Calculated properties

Compound; Space group; Case; Theory; Result
Ga4SnSb2Se; I-42m, tetragonal; -; G0W0 from r²SCAN (with r²SCAN's spin-orbit coupling added); "computed min. direct gap (G0W0, incl. SOC) 0.48 eV; lowest direct bandgap relative to the fundamental bandgap (one-shot GW with spin-orbit interaction) 0.00 eV"
Zr4AsTe5; C2/m, monoclinic; -; r²SCAN+rVV10; magnetic moment per atom 0.0 μ_B/atom
YAu2Si2; I4/mmm, tetragonal; -; linear response in r²SCAN; r2SCAN electron-phonon coupling strength 0.39
TlTeSe2; P-1; -; HSE06+D3; magnetic moment per atom 0.0 μ_B/atom
YAl2N3; Cmc21; -; r²SCAN; magnetic moment per atom 0.0 μ_B/atom
α-Co2Si; -; -; r²SCAN+DMFT at 600 K with a fixed double counting; change in resistivity ρ on lowering the assumed scattering rate from Γ to Γ/10 67 %
CuV2O6; P-1, triclinic; -; r²SCAN, with HSE06's ε∞; "highest Γ-point phonon frequency including LO–TO splitting 1017 cm⁻¹; greatest of the three principal refractive indices 2.18"
Y7ScO12; C2/c, monoclinic; -; r²SCAN; static dielectric constant κ 14
Ti4GaAlN2; P-6m2, hexagonal; -; r²SCAN; "modulus of rigidity 124 GPa; E-modulus 300 GPa"
Zr3Ru(001) surface; I-42m, tetragonal; -; r²SCAN; work function 3.3 eV
Sn2Te3; R-3m, rhombohedral; -; HSE06+D3; computed E_g 0.0 eV
SrZnO2; Pnma, orthorhombic; -; HSE06 with independent particles, at long wavelengths; "long-wavelength birefringence in the independent-particle approximation with HSE06 bands 0.039; HSE06 independent-particle refractive index in the long-wavelength limit 1.86"
CsNa2AsO4; I-42m, tetragonal; -; r²SCAN+rVV10; "mass density 4.02 g/cc; energy above the lowest-energy combination of other phases 28 meV per atom; cohesive energy of the solid 4.08 eV per atom"
CuP2O6; C2/c, monoclinic; -; r²SCAN; "mass density 3.61 g/cc; energy above the lowest-energy combination of other phases 14 meV per atom; cohesive energy of the solid 5.04 eV per atom"
SrNb2V2O11; Cm, monoclinic; -; r²SCAN+U; magnetic moment per atom 0.0 μ_B/atom
tetradymite (Bi2Te2S); R-3m; temperature: 600, bands: hse06; Boltzmann transport with scattering in proportion to the density of states (r²SCAN's bands fitted to HSE06's, with spin-orbit coupling); S (undoped, T = 600 K, τ⁻¹ ∝ DOS) -140 μV K⁻¹
La4HgTe3; Pm-3m, cubic; -; linear response in r²SCAN; λ 0.27
NaDyCu6O8; Pm-3, cubic; -; r²SCAN+U; average volume per atom 11 Å³ per atom
Lu2TiO5; Cmcm, orthorhombic; -; r²SCAN; "mass density 7.15 g/cc; energy above the lowest-energy combination of other phases 64 meV per atom; cohesive energy of the solid 7.08 eV per atom"
SrGa4Se7; Pmn2_1, orthorhombic; -; HSE; smallest vertical energy difference, up to 5 eV, between the electron band and the next band near the conduction band edge in HSE06 0.03 eV
L12 Ni3Ge(110) surface; Pm-3m, cubic; -; r²SCAN; work function 4.7 eV
CuFe2V3O12; P-1, triclinic; -; Meep, on r²SCAN+U with the gap of HSE06; "wire grid polarizer contrast ratio at 248 nm 19.8 dB; pass-axis transmittance of the wire grid at 248 nm 54 %"
Zn3BeTe4; I-42m, tetragonal; temperature: 300, grain: 50; r²SCAN; "lattice thermal conductivity along the most conductive direction at 300 K (BTE, r2SCAN) 14.90 W/m-K; isotopically pure average lattice thermal conductivity at 300 K (r2SCAN, BTE) 15.10 W/m-K; proportion of heat-carrying phonon scattering due to four-phonon interactions in an r2SCAN BTE calculation at 300 K 13.4 %; mean free path above which phonons carry half of the heat at 300 K (Boltzmann transport, r²SCAN) 285.4 nm; κ_lat along the a axis at 300 K from the phonon Boltzmann equation in r2SCAN 14.90 W/m-K; b-axis lattice thermal conductivity at 300 K from the Boltzmann transport equation with r2SCAN 14.90 W/m-K"
Li3Ti2V3O10; P-1, triclinic; -; r²SCAN+U; computed E_g 1.4 eV